formula & case & functional & remark & result \\
\hline
the reaction SiH3I* → SiH3* + I* on Si-terminated ZrSi2(021) (axes c < a < b) & - & rev-vdW-DF2 & this method missed its lab check & barrier height from the adsorbed reactant to the transition state 0.01 eV; apparent activation energy relative to the gas-phase reactant -0.57 eV \\
AlH(CH$_3$)$_2$(ads) → Al(CH$_3$)$_2$(ads) + H(ads) on Al$_3$Sc(111) with mixed Al/Sc termination & - & RPBE//rev-vdW-DF2 & - & barrier height from the adsorbed reactant to the transition state 0.00 eV; apparent activation energy relative to the gas-phase reactant -0.89 eV \\
conversion of the ring species cyclo[CH$_2$CH$_2$CH$_2$CHCH]* to cyclo[CH$_2$CH$_2$CHCHCH]* with release of H* onto Mo(321) & - & RPBE//rev-vdW-DF2 & - & barrier height from the adsorbed reactant to the transition state 0.79 eV; apparent activation energy relative to the gas-phase reactant -0.05 eV \\
CH$_3$CCH(ads) → CH$_3$CC(ads) + H(ads) on Al-terminated γ-TiAl(110) & - & optB88-vdW//rev-vdW-DF2 & the same calculation in rev-vdW-DF2 missed its lab check & barrier height from the adsorbed reactant to the transition state 0.54 eV; apparent activation energy relative to the gas-phase reactant -1.89 eV \\
HfSi(210) surface reaction SiH$_3$CH$_3$* → SiH$_2$CH$_3$* + H* (Si-terminated slab, cell edges b < c < a) & - & rev-vdW-DF2 & this method missed its lab check & barrier height from the adsorbed reactant to the transition state 0.19 eV; apparent activation energy relative to the gas-phase reactant -1.07 eV \\
TiCl$_4$(ads) → TiCl$_3$(ads) + Cl(ads) on TiSi$_2$(111) (C54 phase, Si termination, Si precoverage 8.8 nm⁻²) & 1.36 nm² cell & r2SCAN+rVV10//rev-vdW-DF2 & the same calculation in rev-vdW-DF2 missed its lab check on clean surfaces' barriers & barrier height from the adsorbed reactant to the transition state 0.30 eV; apparent activation energy relative to the gas-phase reactant -0.23 eV; TS energy shift, covered minus clean surface, gas-referenced 0.29 eV \\
CH$_3$CO* → CH$_2$CO* + H* on Ru(10$\bar{1}$5) & - & RPBE//rev-vdW-DF2 & - & barrier height from the adsorbed reactant to the transition state 0.69 eV \\
AlFI$_2$(ads) → AlFI(ads) + I(ads) on NiAl(110) with mixed Al/Ni termination & - & r2SCAN+rVV10//rev-vdW-DF2 & the same calculation in rev-vdW-DF2 missed its lab check; a bond is so stretched that an adsorbate may be little more than its pieces & barrier height from the adsorbed reactant to the transition state 0.22 eV \\
Cl ligand detachment on Al-terminated Al$_3$Ti(110) (Al(CH$_3$CH(CH$_3$)O)Cl → Al(CH$_3$CH(CH$_3$)O) + Cl, all species adsorbed) & - & rev-vdW-DF2 & this method missed its lab check; the top lies below the separated reactants or products & barrier height from the adsorbed reactant to the transition state 0.89 eV \\
CHNH$_2$(ads) → CHNH(ads) + H(ads) on RhAl(110) with mixed Al/Rh termination & - & rev-vdW-DF2 & this method missed its lab check & barrier height from the adsorbed reactant to the transition state 0.83 eV \\
CH$_3$C(CH$_2$)CH$_3$(ads) → CH$_3$C(CH)CH$_3$(ads) + H(ads) on CoAl(110) with mixed Al/Co termination & - & optB88-vdW//rev-vdW-DF2 & the same calculation in rev-vdW-DF2 missed its lab check & barrier height from the adsorbed reactant to the transition state 0.38 eV; apparent activation energy relative to the gas-phase reactant -0.72 eV \\
the reaction Al(N(CH3)2)(CH3)* → Al(N(CH3)2)* + CH3* on Al-terminated Al3Ta(110) & - & RPBE//rev-vdW-DF2 & - & barrier height from the adsorbed reactant to the transition state 1.10 eV \\
H-H bond scission in adsorbed H$_2$ to give 2 H* on Ir(111) precovered by 23.3 B nm⁻² & 1.03 nm² cell & optB88-vdW//rev-vdW-DF2 & the same calculation in rev-vdW-DF2 missed its lab check on clean surfaces' barriers; the search may have missed a lower arrangement of the layer & barrier height from the adsorbed reactant to the transition state 0.35 eV; E$_a$ of the reverse step, with the products adsorbed apart as the reference 1.88 eV; apparent activation energy relative to the gas-phase reactant 0.24 eV \\
COH(ads) → CO(ads) + H(ads) on TiN(100) with mixed N/Ti termination & - & RPBE//rev-vdW-DF2 & - & barrier height from the adsorbed reactant to the transition state 0.91 eV \\
elementary step *SiH$_2$N(C(CH$_3$)(NCH$_3$))(CH$_3$) → *SiHN(C(CH$_3$)(NCH$_3$))(CH$_3$) + *H over CoSi$_2$(111) (Si-terminated) & - & optB88-vdW//rev-vdW-DF2 & the same calculation in rev-vdW-DF2 missed its lab check & barrier height from the adsorbed reactant to the transition state 0.73 eV \\
CH$_3$NH$_2$(ads) → CH$_2$NH$_2$(ads) + H(ads) on CoSi(100) with mixed Co/Si termination & - & RPBE//rev-vdW-DF2 & - & barrier height from the adsorbed reactant to the transition state 1.23 eV; apparent activation energy relative to the gas-phase reactant 0.41 eV \\
reaction Cu(dmap)* → Cu(CH3N(CH3)CH2C(CH3)O)* + H* on Cu(111) & dmap: 1-dimethylamino-2-propoxide & optB88-vdW//rev-vdW-DF2 & the same calculation in rev-vdW-DF2 missed its lab check; the barrier may be too low, as DFT didn't follow the whole path & barrier height from the adsorbed reactant to the transition state 1.29 eV \\
reaction Si(CH3)(OCH(CH2N(CH3)2)(CH3))* → SiOCH(CH2N(CH3)2)(CH3)* + CH3* on Ni(111) & - & RPBE//rev-vdW-DF2 & - & barrier height from the adsorbed reactant to the transition state 1.06 eV \\
BH$_3$* → BH$_2$* + H* on Rh(211) & - & rev-vdW-DF2 & this method missed its lab check & barrier height from the adsorbed reactant to the transition state 0.21 eV; apparent activation energy relative to the gas-phase reactant -2.52 eV \\
reaction SiCl$_3$I* → SiCl$_3$* + I* on Ru/Si-terminated CsCl-type RuSi(110) & - & rev-vdW-DF2 & this method missed its lab check & barrier height from the adsorbed reactant to the transition state 0.30 eV; apparent activation energy relative to the gas-phase reactant -0.44 eV \\
bond cleavage in adsorbed SiH$_2$N(C(CH$_3$)(NCH(CH$_3$)$_2$))(CH(CH$_3$)$_2$) yielding the adsorbates SiHN(C(CH$_3$)(NCH(CH$_3$)$_2$))(CH(CH$_3$)$_2$) and H on NiSi(111) with mixed Ni/Si termination & - & optB88-vdW//rev-vdW-DF2 & the same calculation in rev-vdW-DF2 missed its lab check; the surface itself rearranges & barrier height from the adsorbed reactant to the transition state 0.31 eV \\
reaction AlH(iPr-amd)* → Al(iPr-amd)* + H* on Co(0001) & iPr-amd: N,N'-diisopropylacetamidinate & RPBE//rev-vdW-DF2 & - & barrier height from the adsorbed reactant to the transition state 0.20 eV \\
dissociation of adsorbed CHCHCCH into adsorbed CHCCH and CH on Si-terminated hexagonal MoSi$_2$(10$\bar{1}$1) & - & rev-vdW-DF2 & this method missed its lab check & barrier height from the adsorbed reactant to the transition state 1.56 eV \\
elementary step CHCHCHCHC* + * → CCHCHCHC* + H* on θ-CuAl$_2$(001) with Al termination & - & RPBE//rev-vdW-DF2 & - & barrier height from the adsorbed reactant to the transition state 0.88 eV \\
the reaction CH2* → CH* + H* on Al-terminated RuAl(100) & - & RPBE//rev-vdW-DF2 & - & barrier height from the adsorbed reactant to the transition state 1.62 eV \\
bond scission in Mo(HI)(NH)I$_3$* to give Mo(NH)I$_3$* and HI* on a β-Mo$_2$N(001) slab terminated by Mo and N atoms & - & rev-vdW-DF2 & this method missed its lab check; the program warned about an electronic state; only an estimate, as no saddle converged & barrier height from the adsorbed reactant to the transition state 0.20 eV \\